formula & case & functional & remark & spontaneous polarization Ps (half the switched charge along c) [μC/cm²] \\
\hline
polar orthorhombic ZrO2 (space group Pca2₁) & (101)-oriented film under -2% epitaxial (biaxial) strain, coherent switching in which polar and spacer layers interchange & DFT (LDA) & not checked against measurements & 61.1 \\
polar orthorhombic Hf0.5Zr0.5O2 (space group Pca2₁) & (101)-oriented film at -3% epitaxial strain, biaxial, one Hf16Zr16O64 special quasirandom structure, uniform switching in which polar layers become spacers and vice versa & DFT (LDA) & not checked against measurements & 63.0 \\